Calculated properties

Compound, Space group, System, experiment, Method, Result
BaYbPI, R3m, -, -, MACE-MPA-0+D3(BJ) (machine-learned potential), lowest optical phonon at the zone centre (negative if imaginary) 77.23 cm⁻¹
TiNbO₄, Pca2₁, -, -, MACE-MPA-0 (machine-learned potential), lowest optical phonon at the zone centre (negative if imaginary) 72.73 cm⁻¹
ordered W₀.₅Mo₀.₅Se₂, P-6m2, -0.75% biaxial strain parallel to (0001), -, PBE+D3(BJ), lowest optical phonon at the zone centre (negative if imaginary) 29.06 cm⁻¹; mean electronic relative permittivity 13.70; long-wavelength refractive index (mean over directions) 3.702
ZnSnO₂, P4mm, at a pressure of 2 GPa, -, PBE+D3, lowest optical phonon at the zone centre (negative if imaginary) 145.7 cm⁻¹
CuPt-ordered InGaP2, R3m, +1.5% biaxial strain in the (0001) plane, -, MACE-MPA-0 (machine-learned potential), lowest optical phonon at the zone centre (negative if imaginary) 68.39 cm⁻¹
α-Ga2O3, R-3c, -2% biaxial strain in the (0001) plane, -, GFN1-xTB (tight binding), lowest optical phonon at the zone centre (negative if imaginary) 84.66 cm⁻¹
delta-titanium(III) nitride, -, -1.5% biaxial strain parallel to (001), -, MEAM (force field), lowest optical phonon at the zone centre (negative if imaginary) 431.6 cm⁻¹
HfZr₃C₃N, R3m, -, -, PET-OMat-S (machine-learned potential), lowest optical phonon at the zone centre (negative if imaginary) 94.54 cm⁻¹
Hf3Si3N8, P-6, -, -, MACE-MPA-0 (machine-learned potential), lowest optical phonon at the zone centre (negative if imaginary) -151.1 cm⁻¹
ordered Ge₀.₂₅Si₀.₇₅O₂, C2, -, -, SevenNet-l3i5 (machine-learned potential), lowest optical phonon at the zone centre (negative if imaginary) 45.99 cm⁻¹
molybdenum dinitride, P6₃/mmc, -, -, PET-OMat-S (machine-learned potential), lowest optical phonon at the zone centre (negative if imaginary) 165.6 cm⁻¹
Ge3Si, P3m1, +1.8% shear strain between [1-100] and [0001], -, GFN1-xTB (tight binding), lowest optical phonon at the zone centre (negative if imaginary) 54.39 cm⁻¹
BaCdOS, Cmcm, -, -, r2SCAN meta-GGA, lowest optical phonon at the zone centre (negative if imaginary) -34.26 cm⁻¹; mean electronic relative permittivity 4.971; long-wavelength refractive index (mean over directions) 2.230
low quartz (silicon(IV) oxide), -, +0.75% uniaxial strain parallel to [0001], "unstrained SiO2 (α-quartz, P3121): electronic permittivity = 2.4", GGA-PBEsol, lowest optical phonon at the zone centre (negative if imaginary) 119.9 cm⁻¹; mean electronic relative permittivity 2.473
Sr₂PbTiO₆, P4/mmm, -, -, MACE-MPA-0 (machine-learned potential), lowest optical phonon at the zone centre (negative if imaginary) -280.0 cm⁻¹
Sc₂AlN₃, P-3m1, -0.8% uniaxial strain parallel to [0001], -, GGA-PBEsol, lowest optical phonon at the zone centre (negative if imaginary) 190.0 cm⁻¹
wurtzite BP, P63mc, -, -, GFN1-xTB (tight binding), lowest optical phonon at the zone centre (negative if imaginary) 191.6 cm⁻¹
alpha-trimagnesium diantimonide, -, -, -, GGA-PBEsol, lowest optical phonon at the zone centre (negative if imaginary) 75.16 cm⁻¹
Sc₂Se₂Te, -, 2D sheet, -, PBE+SOC, lowest optical phonon at the zone centre (negative if imaginary) 55.51 cm⁻¹
PbSrTiZrO₆, F-43m, -, -, SevenNet-l3i5 (machine-learned potential), lowest optical phonon at the zone centre (negative if imaginary) -136.2 cm⁻¹
ZrMo₅N₆, C2/m, -, -, PET-OMAD-S (machine-learned potential), lowest optical phonon at the zone centre (negative if imaginary) 142.0 cm⁻¹
half-Heusler yttrium palladium bismuthide, -, -, -, BLYP, lowest optical phonon at the zone centre (negative if imaginary) 110.1 cm⁻¹
ordered AlSb₀.₂₅As₀.₇₅, P-43m, -, -, SCAN, lowest optical phonon at the zone centre (negative if imaginary) 91.90 cm⁻¹
2H-tungsten(IV) selenide, -, -, -, DFT-LDA, lowest optical phonon at the zone centre (negative if imaginary) 25.21 cm⁻¹